[optB88-vdW] rhombohedral Lu4O14Ti3Zr (space group R-3m) (remark: doubtful: it includes the strain energy of another functional's geometry): enthalpy of mixing ΔH_mix from the Fd-3m end members Lu2Ti2O7 and Lu2Zr2O7 = 0.720 meV atom⁻¹
[HSE06] orthorhombic Lu2O7TiZr (space group Imma) (remark: doubtful: it includes the strain energy of another functional's geometry): enthalpy of mixing ΔH_mix from the Fd-3m end members Lu2Ti2O7 and Lu2Zr2O7 = 1.113 meV atom⁻¹